Q: What does vdW-DF give for cubic PbTiO3?
A: The VRH shear modulus G is 89.39 GPa, the Hill Young's modulus EH is 227.2 GPa, the elastic stiffness c11 is 263.9 GPa, the elastic stiffness c12 is 115.8 GPa and the elastic stiffness c44 is 101.4 GPa.
As measured, it has a C11 of 234 GPa (cubic paraelectric, 783 K) and a C44 of 62 GPa (cubic paraelectric, 783 K). As measured, PbTiO3 (P4mm) has a Young's modulus of 81 GPa (298 K).

Task: estimate the MACE-MPA-0 (machine-learned potential) result for Zn3SeTe2 [C222_1, No. 20].
Answer: VRH shear modulus G 22.04 GPa, Hill Young's modulus EH 57.35 GPa, highest Γ-point phonon frequency of the simulation cell 200.7 1/cm and ΔE relative to the I-4m2 configuration -8.425 meV/atom

Q: What does DFT-PBE give for wurtzite GaAs [P63mc]?
A: The VRH shear modulus G is 39.90 GPa, the Hill Young's modulus EH is 98.00 GPa and the energy difference ΔE with respect to the zincblende phase is 11.31 meV/atom.
As measured, GaAs (F-43m) has a Young's modulus of 116 GPa. As measured, GaAs (phase not stated) has a shear modulus of 46.6 GPa (isotropic average).

Q: What does Stillinger-Weber (force field) give for Cd2ZnTe3 [P3m1, No. 156]?
A: The VRH shear modulus G is 20.12 GPa, the Hill Young's modulus EH is 52.77 GPa, the elastic stiffness c11 is 79.94 GPa, the elastic stiffness c12 is 34.58 GPa, the elastic stiffness c13 is 29.63 GPa and the elastic stiffness c33 is 73.55 GPa.

Q: What does PET-OMat-S (machine-learned potential) give for LaNbCoAu [Amm2, No. 38]?
A: The VRH shear modulus G is 24.42 GPa, the Hill Young's modulus EH is 67.87 GPa, the ν (Hill average) is 0.390, the polycrystalline longitudinal sound velocity is 3.763 km/s, the aggregate shear-wave velocity VS is 1.601 km/s and the Debye temperature (elastic) is 194.5 K.

Q: What does PET-OMAD-S (machine-learned potential) give for ZrMoN2 [R-3m, No. 166]?
A: The VRH shear modulus G is 83.40 GPa, the Hill Young's modulus EH is 227.7 GPa, the elastic stiffness c11 is 386.9 GPa, the elastic stiffness c12 is 265.1 GPa, the elastic stiffness c13 is 207.4 GPa and the elastic stiffness c33 is 405.5 GPa.

Q: What does MACE-MPA-0 (machine-learned potential) give for ZrNb3C2N2 [Pm, No. 6]?
A: The VRH shear modulus G is 87.36 GPa, the Hill Young's modulus EH is 238.2 GPa, the ν (Hill average) is 0.363, the polycrystalline longitudinal sound velocity is 7.372 km/s, the aggregate shear-wave velocity VS is 3.415 km/s and the Debye temperature (elastic) is 504.5 K.

Task: estimate the PET-OMat-S (machine-learned potential) result for HfTaFe4 [P63mc].
Answer: VRH shear modulus G 65.12 GPa, Hill Young's modulus EH 163.1 GPa, elastic stiffness c11 189.6 GPa, elastic stiffness c12 52.85 GPa, elastic stiffness c13 69.41 GPa and elastic stiffness c33 233.4 GPa

Q: What does MACE-MPA-0 (machine-learned potential) give for PbSi6C7 [R3m]?
A: The VRH shear modulus G is 125.6 GPa, the Hill Young's modulus EH is 313.5 GPa, the elastic stiffness c11 is 379.2 GPa, the elastic stiffness c12 is 117.5 GPa, the elastic stiffness c13 is 105.9 GPa and the elastic stiffness c33 is 455.5 GPa.

Task: estimate the PET-OMat-S (machine-learned potential) result for Pt4Pd2Ge3 [Amm2].
Answer: VRH shear modulus G 29.79 GPa and Hill Young's modulus EH 84.40 GPa

Q: What does SevenNet-l3i5 (machine-learned potential) give for 2H-AlN?
A: The VRH shear modulus G is 114.8 GPa, the Hill Young's modulus EH is 288.7 GPa, the elastic stiffness c11 is 366.0 GPa, the elastic stiffness c12 is 139.6 GPa, the elastic stiffness c13 is 106.2 GPa and the elastic stiffness c33 is 347.6 GPa.
As measured, it has a shear modulus of 130 GPa, a Young's modulus of 340 GPa, a C11 of 410.5 GPa (single crystal, ultrasonic pulse-echo), a C12 of 149 GPa (wurtzite, 298 K), a C13 of 98.9 GPa (single crystal, ultrasonic pulse-echo) and a C33 of 389 GPa (wurtzite, 298 K).

Q: What does Stillinger-Weber (force field) give for ordered Cd0.5Hg0.5S0.75Se0.25 [R3m, No. 160]?
A: The VRH shear modulus G is 29.93 GPa, the Hill Young's modulus EH is 77.34 GPa, the elastic stiffness c11 is 105.6 GPa, the elastic stiffness c12 is 42.29 GPa, the elastic stiffness c13 is 38.44 GPa and the elastic stiffness c33 is 107.9 GPa.

Task: estimate the MACE-MPA-0 (machine-learned potential) result for HfZrTiN3 [P-3m1, No. 164] (P-3m1-type order, 33% pairs of dissimilar atoms).
Answer: VRH shear modulus G 135.6 GPa, Hill Young's modulus EH 346.9 GPa, highest Γ-point phonon frequency of the simulation cell 506.7 1/cm, ΔE relative to the P3m1 configuration 0.904 meV/atom, ν (Hill average) 0.279 and polycrystalline longitudinal sound velocity 7.054 km/s

Q: What does SevenNet-l3i5 (machine-learned potential) give for CuAu2AgSn4 [P2/m, No. 10]?
A: The VRH shear modulus G is 16.02 GPa, the Hill Young's modulus EH is 44.53 GPa, the ν (Hill average) is 0.390, the polycrystalline longitudinal sound velocity is 3.054 km/s, the aggregate shear-wave velocity VS is 1.298 km/s and the Debye temperature (elastic) is 154.2 K.

Task: estimate the Stillinger-Weber (force field) result for CdHgSe2 [R3m].
Answer: VRH shear modulus G 24.60 GPa, Hill Young's modulus EH 63.84 GPa, structural energy difference relative to the P3m1 form 0.00 meV/atom, ν (Hill average) 0.298, polycrystalline longitudinal sound velocity 3.491 km/s and aggregate shear-wave velocity VS 1.874 km/s

Task: estimate the PET-OMat-S+D3(BJ) (machine-learned potential) result for ordered Cd0.5Zn0.5S [P3m1, No. 156].
Answer: VRH shear modulus G 21.56 GPa, Hill Young's modulus EH 58.23 GPa, elastic stiffness c11 90.39 GPa, elastic stiffness c12 49.75 GPa, elastic stiffness c13 46.48 GPa and elastic stiffness c33 122.6 GPa